Computed values

According to HSE06-D3(BJ)//r2SCAN+rVV10 with a ωB97M-V cluster correction, the reaction O-Sn(NMe2)2(OH)* + H2O → O-Sn(NMe2)(OH)2* + HNMe2 (co-reactant's ligand exchange; following O-H* + Sn(NMe2)4 → O-Sn(NMe2)3* + HNMe2 and then O-Sn(NMe2)3* + H2O → O-Sn(NMe2)2(OH)* + HNMe2; the grafted Sn is bonded to one O of the surface) on OH-terminated α-cristobalite SiO2(101) with 4.9 OH nm⁻² as single silanols (simulation cell of area 1.63 nm²) (remark: not checked against measurements) has a pre-reaction adsorption energy (negative = energetically favorable) of -0.78 eV, an E(separated products) − E(separated reactants) of -0.19 eV, a pre-desorption reaction energy E_rxn (vs. separated reactants) of -1.39 eV and a gaseous product desorption energy of 1.21 eV. According to DD-PBE0 on HSE06 geometries, F on O's site next to Sc on Hf's site in monoclinic HfO2 (P21/c) (charge +1, spin 1/2, on the O site with 3 Hf at a mean 2.08 Å, about C1 symmetry, nucleus: Hf with 7 O at 2.04 to 2.23 Å, 2.23 Å from the atom with the most spin) has a spin density integrated over the atom's Voronoi cell of -0.013 electrons.